Crystal	Case	Method	Remark	Result
Rh(acac)3* ⟶ Rh(CH3C(O)CHC(CH2)O)(acac)2* + H* over Rh(211) at a precoverage of 4.5 Si nm⁻²	1.78 nm² cell, acac: acetylacetonate	RPBE//rev-vdW-DF2	-	transition-state energy relative to the gas-phase reactant 1.57 eV; transition-state energy relative to that on the clean surface, both referenced to the gas phase 0.23 eV
CO* → C* + O* on F-precovered Mo(110) (10.7 F atoms/nm²)	slab area 1.12 × 10⁻¹⁴ cm² per cell	r²SCAN+rVV10//rev-vdW-DF2	the same calculation in rev-vdW-DF2 missed its lab check on clean surfaces' barriers; the layer has a lower arrangement that the search missed; any barrier to entering the layer is left out	transition-state energy relative to the gas-phase reactant -0.64 eV
the reaction chd* → cyclo[CH2CHCHCHCHCH]* + H* on Ru(0001) precovered with 1.9 chd per nm²	1.59 nm² cell, chd: 1,3-cyclohexadiene	optB88-vdW//rev-vdW-DF2	the same calculation in rev-vdW-DF2 missed its lab check on clean surfaces' barriers; any barrier to entering the layer is left out	transition-state energy relative to the gas-phase reactant -1.75 eV
Ir(111) surface step CH3OH(a) → CH2OH(a) + H(a) (1.9 MeCp/nm² preadsorbed)	slab area 1.61 × 10⁻¹⁴ cm² per cell	rev-vdW-DF2	this method missed its lab check on clean surfaces' barriers; any barrier to entering the layer is left out	transition-state energy relative to the gas-phase reactant 0.22 eV
surface reaction SiH3F_ads → SiH2F_ads + H_ads on CoSi2(110), Co/Si termination	-	rev-vdW-DF2	this method missed its lab check; it probably has a faster way to split; a reactant or product has no intact minimum	transition-state energy relative to the gas-phase reactant 0.12 eV
reaction MoH2Cp2* → MoH2(cyclo[CCHCHCHCH])(Cp)* + H* on Si-terminated tetragonal MoSi2(112) precovered with 6.1 Cl per nm²	slab area 1.65 × 10⁻¹⁴ cm² per cell	r²SCAN+rVV10//rev-vdW-DF2	the same calculation in rev-vdW-DF2 missed its lab check on clean surfaces' barriers; the surface itself rearranges; the layer rearranges into a higher form than its reference, and a lower one may exist; the search may have missed a lower arrangement of the layer; may include a further rebuilding of the surface	transition-state energy relative to the gas-phase reactant 0.88 eV
C54-TiSi2(111) surface step Si3H8(a) → SiH3SiHSiH3(a) + H(a) (Si-terminated, 10.3 CH3/nm² preadsorbed)	slab area 1.36 × 10⁻¹⁴ cm² per cell	optB88-vdW//rev-vdW-DF2	the same calculation in rev-vdW-DF2 missed its lab check on clean surfaces' barriers; the layer has a lower arrangement that the search missed; the surface itself rearranges; the layer rearranges into a lower form than its reference; may include a further rebuilding of the surface; the barrier may be too low, as DFT didn't follow the whole path	transition-state energy relative to the gas-phase reactant 1.16 eV
SiH3CH3(ads) → SiH2CH3(ads) + H(ads) on Si-terminated TaSi2(10-12), CH3-precovered at 7.9 nm⁻²	slab area 1.53 × 10⁻¹⁴ cm² per cell	RPBE//rev-vdW-DF2	the layer has a lower arrangement that the search missed; the surface itself rearranges; counts from the reactant's rearranged layer; the top may be too high, as its layer is in a higher form than the reactant's; only an estimate, as no saddle converged	transition-state energy relative to the gas-phase reactant 1.12 eV; transition-state energy relative to that on the clean surface, both referenced to the gas phase 1.11 eV
SiH2Cl2* → SiHCl2* + H* on Cl-precovered, Si-terminated tetragonal WSi2(112) (8.0 Cl/nm²)	slab area 1.24 × 10⁻¹⁴ cm² per cell	r²SCAN+rVV10//rev-vdW-DF2	the same calculation in rev-vdW-DF2 missed its lab check on clean surfaces' barriers; the layer has a lower arrangement that the search missed; the surface itself rearranges; counts from the reactant's rearranged layer; the top may be too high, as its layer is in a higher form than the reactant's; may include a further rebuilding of the surface	transition-state energy relative to the gas-phase reactant 2.00 eV; transition-state energy relative to that on the clean surface, both referenced to the gas phase 2.09 eV
reaction Ru(acac)2(CO)2* → Ru(CH3C(O)CC(CH3)O)(acac)(CO)2* + H* on Al-terminated RuAl(100) precovered with 14.9 Al per nm²	1.61 nm² cell, acac: acetylacetonate	RPBE//rev-vdW-DF2	the layer is metastable	transition-state energy relative to the gas-phase reactant 2.20 eV
reaction Si3H8* → SiH3SiH2SiH2* + H* on Ru/Si-terminated CsCl-type RuSi(110) precovered with 12.3 F per nm²	slab area 0.97 × 10⁻¹⁴ cm² per cell	r²SCAN+rVV10//rev-vdW-DF2	the same calculation in rev-vdW-DF2 missed its lab check on clean surfaces' barriers; the layer has a lower arrangement that the search missed; the surface itself rearranges; counts from the reactant's rearranged layer; may include a further rebuilding of the surface	transition-state energy relative to the gas-phase reactant -0.95 eV